Calculated properties

r2SCAN predicts that Ba3Al2F12 [Pnnm] has a frequency of the highest polar LO mode of 701 cm-1.

r2SCAN gives tetragonal scheelite LuNbO4 a frequency of the highest polar LO mode of 826 cm-1.

r²SCAN+U and HSE06 gives cubic perovskite RbCoF3 a frequency of the highest polar LO mode of 477 cm-1.

r²SCAN and r²SCAN+rVV10 gives BiO(IO3) [Pca2_1, no. 29] a frequency of the highest polar LO mode of 776 cm-1.

r²SCAN and PBEsol+U gives Li2CoSnS4 [Pc] a frequency of the highest polar LO mode of 410 cm-1.

r2SCAN gives CaZn7O8 [P3m1, no. 156] a frequency of the highest polar LO mode of 586 cm-1.

r²SCAN+U and HSE06 predicts that MnHfSnO6 [P42nm] has a frequency of the highest polar LO mode of 762 cm-1.

r2SCAN predicts that ZnTa2O6 [Imm2, no. 44] has a frequency of the highest polar LO mode of 953 cm-1.